{"compound": "tantalum silicide (TaSi2)", "space_group": "P3212, No. 153", "system": "antimony substituting for tantalum (Sb_Ta), 1 in 9", "method": "SCAN", "remark": "doubtful: it includes the strain energy of another functional's geometry", "substitution energy [eV]": 5.71}
{"compound": "VPt3Se5Te3", "space_group": "P3m1, No. 156", "system": "antimony substituting for tellurium (Sb_Te) (site 2 of 3), 1 in 9", "method": "SevenNet-0 (machine-learned potential)", "remark": "doubtful: it includes the strain energy of another functional's geometry", "substitution energy [eV]": -0.17}
{"compound": "Ti2Co4Al3 intermetallic", "space_group": "P-3m1, No. 164", "system": "silicon substituting for aluminum (Si_Al) (14-fold site), 1 in 12", "method": "DFT-PBEsol", "substitution energy [eV]": -0.06}
{"compound": "4Hb-TaS2", "system": "tellurium substituting for sulfur (Te_S) (site 1 of 2), 1 in 24", "method": "HSE06+D3(BJ)", "substitution energy [eV]": 1.37}
{"compound": "Y2Rh3Ge", "space_group": "R-3m", "system": "Ca substituting for Y, 1 in 8", "method": "PET-OMat-S (machine-learned potential)", "substitution energy [eV]": 0.74}
{"compound": "Cs2PdI2Cl4", "space_group": "I4/mmm, No. 139", "system": "strontium substituting for cesium (Sr_Cs), 1 in 8", "method": "r2SCAN+D3(BJ)", "remark": "doubtful: it includes the strain energy of another functional's geometry", "substitution energy [eV]": -1.68}
{"compound": "Ge6SSe3Te2", "space_group": "P3m1", "system": "I substituting for Te (site 2 of 2), 1 in 6", "method": "DFT-HSE06", "remark": "doubtful: it includes the strain energy of another functional's geometry", "substitution energy [eV]": 1.08}
{"compound": "1T-SnSe2", "space_group": "P-3m1, No. 164", "system": "phosphorus substituting for selenium (P_Se), 1 in 18", "method": "HSE06+D3(BJ)", "remark": "doubtful: it includes the strain energy of another functional's geometry", "substitution energy [eV]": 2.20}
{"compound": "GaAl5N3P3", "space_group": "P3m1, No. 156", "system": "germanium substituting for phosphorus (Ge_P) (next to 4 Al), 1 in 12", "method": "DFT (LDA)", "remark": "doubtful: it includes the strain energy of another functional's geometry", "substitution energy [eV]": 1.90}
{"compound": "titanium tantalum gallium nitride (Ti3TaGa2N2)", "space_group": "P3m1, No. 156", "system": "tin substituting for gallium (Sn_Ga) (next to 6 Ga and 6 Ti), 1 in 8", "method": "DFT-PBEsol", "substitution energy [eV]": 0.30}
{"compound": "W2SnS4Se2", "space_group": "P1", "system": "As substituting for S (site 4 of 4), 1 in 16", "method": "rVV10", "substitution energy [eV]": 1.23}
{"compound": "titanium rhodium boride (Ti2Rh6B)", "space_group": "Fm-3m, No. 225", "system": "tantalum substituting for titanium (Ta_Ti), 1 in 8", "method": "DFT-HSE06", "substitution energy [eV]": 0.19}
{"compound": "Mn3B2O6", "space_group": "Pnnm, No. 58", "system": "selenium substituting for oxygen (Se_O) (site 1 of 2), 1 in 24", "method": "DFT-r2SCAN", "remark": "not the ground state", "substitution energy [eV]": 5.17}
{"compound": "Cs3NaPb4 intermetallic", "space_group": "P21/m, No. 11", "system": "antimony substituting for lead (Sb_Pb) (5-fold site), 1 in 16", "method": "BEEF-vdW", "remark": "doubtful: it includes the strain energy of another functional's geometry", "substitution energy [eV]": -0.08}
{"compound": "BaSi2", "space_group": "P4332", "system": "N substituting for Si, 1 in 32", "method": "WC", "remark": "doubtful: it includes the strain energy of another functional's geometry", "substitution energy [eV]": 0.95}
{"compound": "BaAu2GeTe4", "space_group": "I222, No. 23", "system": "silicon substituting for germanium (Si_Ge), 1 in 4", "method": "GAM", "remark": "doubtful: it includes the strain energy of another functional's geometry", "substitution energy [eV]": 0.03}
{"compound": "Mg4AuCu intermetallic", "space_group": "I422, No. 97", "system": "silver substituting for copper (Ag_Cu), 1 in 4", "method": "PET-OMat-S (machine-learned potential)", "substitution energy [eV]": -0.11}
{"compound": "HfPt3Pd4", "space_group": "C2/m", "system": "Ti substituting for Hf, 1 in 4", "method": "DFT-r2SCAN", "substitution energy [eV]": 0.83}
{"compound": "Pd5Au2Cu intermetallic", "space_group": "Pbam, No. 55", "system": "lithium substituting for palladium (Li_Pd) (site 3 of 3), 1 in 20", "method": "SevenNet-0 (machine-learned potential)", "substitution energy [eV]": -1.24}
{"compound": "Sr3Nb2O7", "space_group": "I4/mmm", "system": "Ta substituting for Nb, 1 in 4", "method": "optB86b-vdW", "remark": "doubtful: it includes the strain energy of another functional's geometry", "substitution energy [eV]": -0.70}
{"compound": "Pt5Cu4", "space_group": "P1", "system": "Au substituting for Cu (site 1 of 4), 1 in 16", "method": "DFT-r2SCAN", "substitution energy [eV]": 0.40}
{"compound": "sulphotsumoite (Bi3Te2S)", "system": "ruthenium substituting for bismuth (Ru_Bi) (next to 3 S), 1 in 18", "method": "DFT (LDA)", "remark": "doubtful: it includes the strain energy of another functional's geometry", "substitution energy [eV]": 0.71}
{"compound": "zirconium niobium aluminum carbide (ZrNbAlC)", "space_group": "P63mc, No. 186", "system": "gallium substituting for aluminum (Ga_Al), 1 in 8", "method": "DFT-r2SCAN", "substitution energy [eV]": -0.15}
{"compound": "AuAg2Sn intermetallic", "space_group": "P4/mmm, No. 123", "system": "indium substituting for tin (In_Sn), 1 in 8", "method": "OFR2", "remark": "doubtful: it includes the strain energy of another functional's geometry", "substitution energy [eV]": -0.32}